Computed values

Q: What does DFT (r2SCAN) give for the 193Ir Mössbauer spectrum of LaTiNbIr2 in I-4m2?
A: The isomer shift at Ir nuclei with respect to a metallic Ir absorber is 2.77 mm/s.

Q: What does DFT (r2SCAN) give for the 193Ir Mössbauer resonance in cubic IrNiSnZr in F-43m, cubic?
A: The isomer shift at Ir nuclei with respect to a metallic Ir absorber is 0.47 mm/s and the quadrupole splitting (QS) at the Ir site is 0.00 mm/s.

Task: estimate the DFT (r2SCAN) result for the 193Ir Mössbauer resonance in monoclinic Ir2Sr2Zn3 in C2/m, monoclinic.
Answer: isomer shift at Ir nuclei with respect to a metallic Ir absorber 0.67 mm/s

Q: What does r2SCAN+rVV10 give for the 193Ir Mössbauer resonance in rhombohedral IrPt3S8 in R-3m, rhombohedral?
A: The isomer shift at Ir nuclei with respect to a metallic Ir absorber is -0.21 mm/s.

Q: What does DFT (r2SCAN) give for the 193Ir Mössbauer resonance in orthorhombic Al4IrPtY2 in Amm2, orthorhombic?
A: The isomer shift at Ir nuclei with respect to a metallic Ir absorber is 1.06 mm/s.

Task: estimate the r2SCAN+rVV10 result for the 193Ir Mössbauer resonance in monoclinic Bi6IrRu in C2/m, monoclinic.
Answer: isomer shift at Ir nuclei with respect to a metallic Ir absorber -0.63 mm/s

Q: What does DFT (r2SCAN) give for the 193Ir Mössbauer resonance in tetragonal Al2Co2IrMn2Ni in P-4m2, tetragonal?
A: The isomer shift at Ir nuclei with respect to a metallic Ir absorber is 0.56 mm/s.

Task: estimate the r2SCAN+rVV10 result for the 193Ir Mössbauer spectrum of BiIrTe in P21/c.
Answer: isomer shift at Ir nuclei with respect to a metallic Ir absorber -0.63 mm/s

Task: estimate the DFT (r2SCAN) result for the 193Ir Mössbauer spectrum of YIrC2 in Amm2.
Answer: isomer shift at Ir nuclei with respect to a metallic Ir absorber 0.35 mm/s

Q: What does DFT (r2SCAN) give for the 193Ir Mössbauer resonance in monoclinic Ge2IrZr2 in C2/m, monoclinic?
A: The isomer shift at Ir nuclei with respect to a metallic Ir absorber is 0.69 mm/s.

Task: estimate the DFT (r2SCAN) result for the 193Ir Mössbauer resonance in tetragonal IrPt6Rh in P4/mmm, tetragonal.
Answer: isomer shift at Ir nuclei with respect to a metallic Ir absorber -0.70 mm/s

Task: estimate the DFT (r2SCAN) result for the 193Ir Mössbauer spectrum of IrCuZn in C2/m.
Answer: isomer shift at Ir nuclei with respect to a metallic Ir absorber -0.09 mm/s